* the reaction SiH3N(CH3)2* → N(CH3)2* + SiH3* on Ru/Si-terminated CsCl-type RuSi(110) precovered with 14.4 Si per nm², 0.97 nm² cell: harmonic transition-state theory on r2SCAN+rVV10//rev-vdW-DF2 (remark: the same calculation in rev-vdW-DF2 missed its lab check on clean surfaces' barriers; the surface itself rearranges) log10 k$_b$ (s⁻¹ per site, unit coverages) at 300 °C 3.5
* H$_2$(ads) → 2 H(ads) on Si-terminated tetragonal WSi$_2$(112), O precoverage 12.1 nm⁻², in-plane cell area 1.24 nm²: harmonic transition-state theory on RPBE//rev-vdW-DF2 (remark: the surface itself rearranges; the layer rearranges into a higher form than its reference, and a lower one may exist; the barrier may be too high, as the path starts above the reactants' lowest state; may include a further rebuilding of the surface; the products may have a lower form, or attract) log10 k$_b$ (s⁻¹ per site, unit coverages) at 300 °C 4.3
* elementary step SiH$_2$Cl$_2$* → SiHCl$_2$* + H* on CoSi(100) (Co/Si termination, CH$_2$CHCH$_2$ precoverage 3.4 nm⁻²), in-plane cell area 1.17 nm²: harmonic transition-state theory on r2SCAN+rVV10//rev-vdW-DF2 (remark: the same calculation in rev-vdW-DF2 missed its lab check on clean surfaces' barriers; the layer rearranges into a higher form than its reference, and a lower one may exist; the slab's lower magnetic state isn't used) log10 k$_b$ (s⁻¹ per site, unit coverages) at 300 °C 10.1, log10(reaction probability per collision from the gas) at 300 °C, site blocking by the layer ignored 0.0
* the reaction Ni(tmeda)(C2H5)Cl* → Ni(tmeda)(C2H4)Cl* + H* on Al-terminated Ni2Al3(10-11), tmeda: tetramethylethylenediamine: harmonic transition-state theory on rev-vdW-DF2 (remark: this method missed its lab check on barriers; further bonds break past the saddle) log10 k$_b$ (s⁻¹ per site, unit coverages) at 300 °C 1.8
* the reaction WH2Cp2* + O* → WH2(Cp)* + cyclo[CH(O)CHCHCHCH]* on W(110): harmonic transition-state theory on RPBE//rev-vdW-DF2 (remark: the saddle is only one stage's, and another may be higher; a lower path, on which other bonds change too, may exist; DFT didn't follow the whole path) log10 k$_b$ (s⁻¹ per site, unit coverages) at 300 °C 1.0
* the reaction SiH3CH3* → CH3* + SiH3* on Si-terminated NbSi2(10-12) precovered with 3.9 N(CH3)2 per nm², 1.53 nm² cell: harmonic transition-state theory on RPBE//rev-vdW-DF2 (remark: the surface itself rearranges; the layer rearranges into a higher form than its reference, and a lower one may exist) log10 k$_b$ (s⁻¹ per site, unit coverages) at 300 °C -4.8, log10(reaction probability per collision from the gas) at 300 °C, site blocking by the layer ignored -32.6
* surface reaction SiH$_3$Cl* → SiH$_2$Cl* + H* over PtSi(011), Si-terminated, axes b < a < c, with a preadsorbed Cl density of 6.3 per nm², in-plane cell area 1.58 nm²: harmonic transition-state theory on r2SCAN+rVV10//rev-vdW-DF2 (remark: the same calculation in rev-vdW-DF2 missed its lab check on clean surfaces' barriers; the surface itself rearranges) log10 k$_b$ (s⁻¹ per site, unit coverages) at 300 °C 5.9
* Ti(CH$_3$)Cl$_3$* + H* → Ti(CH$_3$)Cl$_2$* + HCl* on the Si-terminated C49-TiSi$_2$(021) surface (lattice parameters a < c < b): harmonic transition-state theory on rev-vdW-DF2 (remark: this method missed its lab check on barriers; the surface itself rearranges; only an estimate, as no saddle converged) log10 k$_b$ (s⁻¹ per site, unit coverages) at 300 °C 8.2
* acac(ads) + CH$_3$OH(ads) → Hacac(ads) + CH$_3$O(ads) on Rh(100), Hacac: acetylacetone (enol), acac: acetylacetonate: harmonic transition-state theory on r2SCAN+rVV10//rev-vdW-DF2 (remark: the same calculation in rev-vdW-DF2 missed its lab check on barriers; close to its periodic image, so may depend on the cell's size) log10 k$_b$ (s⁻¹ per site, unit coverages) at 300 °C 9.1
* the reaction HCOOH* → HCOO* + H* on Ru(0001) precovered with 3.1 Me-amd per nm², 1.59 nm² cell, Me-amd: N,N'-dimethylacetamidinate: harmonic transition-state theory on RPBE//rev-vdW-DF2 log10 k$_b$ (s⁻¹ per site, unit coverages) at 300 °C 7.1
* dissociation of adsorbed AlH(CH$_3$)$_2$ into adsorbed AlH(CH$_3$) and CH$_3$ on the Al/Ni-terminated NiAl(110) surface bearing 2.4 cyclopentadienyl (Cp) per nm², in-plane cell area 1.64 nm²: harmonic transition-state theory on r2SCAN+rVV10//rev-vdW-DF2 (remark: the same calculation in rev-vdW-DF2 missed its lab check on clean surfaces' barriers; the search may have missed a lower arrangement of the layer) log10 k$_b$ (s⁻¹ per site, unit coverages) at 300 °C 9.2
* the reaction SiI3* → SiI2* + I* on Co/Si-terminated CoSi2(110): harmonic transition-state theory on optB88-vdW//rev-vdW-DF2 (remark: the same calculation in rev-vdW-DF2 missed its lab check on barriers; an adsorbate has partly split; no saddle, as the path falls straight to the products) log10 k$_b$ (s⁻¹ per site, unit coverages) at 300 °C 8.5
* dissociation of Al(acac)(CH$_3$)$_2$* into Al(CH$_3$)$_2$* and acac* (acac = acetylacetonate) at Ni(111), acac: acetylacetonate: harmonic transition-state theory on rev-vdW-DF2 (remark: this method missed its lab check on barriers; DFT didn't follow the whole path) log10 k$_b$ (s⁻¹ per site, unit coverages) at 300 °C 12.0, log10 of the reactive uptake coefficient per gas-surface collision at T = 300 °C -1.5
* cyclo[C(CH$_3$)(SiI$_3$)CHCHCHCH](ads) → cyclo[C(CH$_3$)(SiI$_2$)CHCHCHCH](ads) + I(ads) on Si-terminated HfSi(210) (axis convention b < c < a): harmonic transition-state theory on RPBE//rev-vdW-DF2 (remark: the barrier may be too low, as DFT didn't follow the whole path; it probably has a faster way to split) log10 k$_b$ (s⁻¹ per site, unit coverages) at 300 °C -1.9, log10 of the reactive uptake coefficient per gas-surface collision at T = 300 °C -5.8
* reaction ScCp2* + AlH(CH3)2Cl* → ScHCp2* + Al(CH3)2Cl* on Al/Sc-terminated Al3Sc(111): harmonic transition-state theory on r2SCAN+rVV10//rev-vdW-DF2 (remark: the same calculation in rev-vdW-DF2 missed its lab check on barriers; an adsorbate's ring lies on the surface, and has nearly left its metal; the saddle is only one stage's, and another may be higher; DFT didn't follow the whole path) log10 k$_b$ (s⁻¹ per site, unit coverages) at 300 °C 2.1
* dissociation of adsorbed C2 into 2 C adatoms on Al/Co-terminated CoAl(110): harmonic transition-state theory on optB88-vdW//rev-vdW-DF2 (remark: the same calculation in rev-vdW-DF2 missed its lab check on barriers; the saddle has no imaginary mode on a rigid slab; the surface itself rearranges) log10 k$_b$ (s⁻¹ per site, unit coverages) at 300 °C -1.1
* the reaction MoCp(NO)* → Mo(Cp)* + NO* on Mo(110): harmonic transition-state theory on RPBE//rev-vdW-DF2 (remark: an adsorbate's ring lies on the surface, and has nearly left its metal; only an estimate, as no saddle converged) log10 k$_b$ (s⁻¹ per site, unit coverages) at 300 °C 10.4
* Ti(CH$_3$)Cl* → TiCl* + CH$_3$* on Al-terminated Al$_3$Ti(110) with 5.7 Al(CH$_3$) nm⁻² preadsorbed, in-plane cell area 1.4 nm²: harmonic transition-state theory on rev-vdW-DF2 (remark: this method missed its lab check on clean surfaces' barriers; the layer rearranges into a lower form than its reference; the layer has a lower arrangement that the search missed; the saddle has no imaginary mode on a rigid slab; the search may have missed a lower arrangement of the layer) log10 k$_b$ (s⁻¹ per site, unit coverages) at 300 °C 5.6
* dissociation of adsorbed SiBr$_3$CH$_3$ into SiBr$_2$CH$_3$* and Br* on Si-terminated Mo$_5$Si$_3$(110): harmonic transition-state theory on rev-vdW-DF2 (remark: this method missed its lab check on barriers; DFT didn't follow the whole path) log10 k$_b$ (s⁻¹ per site, unit coverages) at 300 °C -4.7, log10 of the reactive uptake coefficient per gas-surface collision at T = 300 °C -3.6
* step Si$_2$H$_6$* + Br* → SiH$_3$SiH$_2$* + HBr* on Si-terminated TaSi$_2$(10$\bar{1}$2) at a pre-existing Br coverage of 7.9 per nm², in-plane cell area 1.53 nm²: harmonic transition-state theory on optB88-vdW//rev-vdW-DF2 (remark: the same calculation in rev-vdW-DF2 missed its lab check on clean surfaces' barriers; the surface itself rearranges; an adsorbed state may be short-lived; the layer has a lower arrangement that the search missed; the barrier may be too high, as the path starts above the reactants' lowest state; the layer rearranges into a higher form than its reference, and a lower one may exist; may include a further rebuilding of the surface) log10 k$_b$ (s⁻¹ per site, unit coverages) at 300 °C 1.8
* dissociation of adsorbed HCHO into adsorbed HCO and H on Cl-precovered Ir(111) (7.8 Cl atoms per nm²), in-plane cell area 1.03 nm²: harmonic transition-state theory on optB88-vdW//rev-vdW-DF2 (remark: the same calculation in rev-vdW-DF2 missed its lab check on clean surfaces' barriers; the layer rearranges into a higher form than its reference, and a lower one may exist; the search may have missed a lower arrangement of the layer) log10 k$_b$ (s⁻¹ per site, unit coverages) at 300 °C 6.0
* splitting of adsorbed SiI$_3$ into adsorbed SiI$_2$ and one iodine adatom on the silicon-terminated (10$\bar{1}$1) plane of hexagonal MoSi$_2$: harmonic transition-state theory on RPBE//rev-vdW-DF2 (remark: the surface itself rearranges; further bonds break past the saddle) log10 k$_b$ (s⁻¹ per site, unit coverages) at 300 °C 5.4
* the reaction CH3C* → CH3* + C* on Al/Cu-terminated θ-CuAl2(101): harmonic transition-state theory on RPBE//rev-vdW-DF2 (remark: the surface itself rearranges; a lower minimum than the products' lies just after the saddle) log10 k$_b$ (s⁻¹ per site, unit coverages) at 300 °C -2.1
* Al(CH$_3$CH(CH$_2$)CH$_3$)3* + ZrF$_4$* → Al(CH$_3$CH(CH$_2$)CH$_3$)3F* + ZrF$_3$* on Al-terminated D0_23 ZrAl$_3$(110): harmonic transition-state theory on rev-vdW-DF2 (remark: this method missed its lab check on barriers; the path may rise further; only an estimate, as no saddle converged; a reactant or product has no intact minimum) log10 k$_b$ (s⁻¹ per site, unit coverages) at 300 °C 2.5
* the reaction SiH2I2* → SiHI2* + H* on Si-terminated Mo3Si(110) precovered with 3.7 PF3 per nm², 1.35 nm² cell: harmonic transition-state theory on RPBE//rev-vdW-DF2 (remark: the layer rearranges into a higher form than its reference, and a lower one may exist; an adsorbed state may be short-lived; the saddle is mainly another motion than the bond's breaking) log10 k$_b$ (s⁻¹ per site, unit coverages) at 300 °C 8.3
* dissociation of adsorbed SiH$_3$Cl into adsorbed SiH$_2$Cl and H on Ni/Si-terminated NiSi(111) with 7.8 preadsorbed Ni atoms per nm², in-plane cell area 1.16 nm²: harmonic transition-state theory on r2SCAN+rVV10//rev-vdW-DF2 (remark: the same calculation in rev-vdW-DF2 missed its lab check on clean surfaces' barriers; an adsorbed state may be short-lived; the saddle is mainly another motion than the bond's breaking) log10 k$_b$ (s⁻¹ per site, unit coverages) at 300 °C 4.0
* Zn(C$_2$H$_5$)Cl(ads) → Zn(C$_2$H$_5$)(ads) + Cl(ads) on the Co(0001) surface: harmonic transition-state theory on RPBE//rev-vdW-DF2 (remark: no saddle, as the path falls straight to the products; a reactant or product has no intact minimum) log10 k$_b$ (s⁻¹ per site, unit coverages) at 300 °C 0.9
* SiCl$_3$OCH$_3$* ⟶ SiCl$_2$OCH$_3$* + Cl* on the Si-terminated ZrSi$_2$(021) surface (c < a < b): harmonic transition-state theory on rev-vdW-DF2 (remark: this method missed its lab check on barriers; the saddle is mainly another motion than the bond's breaking) log10 k$_b$ (s⁻¹ per site, unit coverages) at 300 °C -5.7, log10 of the reactive uptake coefficient per gas-surface collision at T = 300 °C -3.6
* the reaction MoN(CO)2* → Mo(CO)2* + N* on Mo/N-terminated β-Mo2N(001): harmonic transition-state theory on RPBE//rev-vdW-DF2 (remark: the surface itself rearranges) log10 k$_b$ (s⁻¹ per site, unit coverages) at 300 °C 2.8
* SiHCl$_3$* → SiHCl$_2$* + Cl* on δ-Ni$_2$Si(100) (axes b < a < c), Ni termination, 22.9 Ni per nm² precoverage, in-plane cell area 1.05 nm²: harmonic transition-state theory on optB88-vdW//rev-vdW-DF2 (remark: the same calculation in rev-vdW-DF2 missed its lab check on clean surfaces' barriers; the saddle is mainly another motion than the bond's breaking) log10 k$_b$ (s⁻¹ per site, unit coverages) at 300 °C -7.9, log10 of the reactive uptake coefficient per gas-surface collision at T = 300 °C 0.0
* the reaction Cu(Cp)* → Cu(cyclo[CCHCHCHCH])* + H* on Cu(111): harmonic transition-state theory on r2SCAN+rVV10//rev-vdW-DF2 (remark: the same calculation in rev-vdW-DF2 missed its lab check on barriers; an adsorbate's ring lies on the surface, and has nearly left its metal) log10 k$_b$ (s⁻¹ per site, unit coverages) at 300 °C 5.3
* elementary step SiI$_3$OCH(CH$_3$)$_2$* → CH$_3$CH(CH$_3$)O* + SiI$_3$* on Ti$_5$Si$_3$(0001) with mixed Si/Ti termination: harmonic transition-state theory on r2SCAN+rVV10//rev-vdW-DF2 (remark: the same calculation in rev-vdW-DF2 missed its lab check on barriers; run without spin, with rev-vdW-DF2's change with spin added; the program warned about an electronic state; it probably has a faster way to split; further bonds break past the saddle) log10 k$_b$ (s⁻¹ per site, unit coverages) at 300 °C -12.5, log10 of the reactive uptake coefficient per gas-surface collision at T = 300 °C 0.0